DFT results

## amorphous InGaZnO4 of low density (4.75 g/cm³), O atom (bonded to 3 In; 3.43 Å from the defect) at interstitial H (charge -1; as H on metal; nearest metals In at 1.8 Å, Ga at 3.0 Å, Ga at 3.0 Å, In at 3.0 Å and Zn at 3.1 Å)
LAK on r²SCAN geometries results
remark: such values missed their lab check; a learned potential made the glass; usually not the lowest form at this charge
C_Q(¹⁷O): 4.40 MHz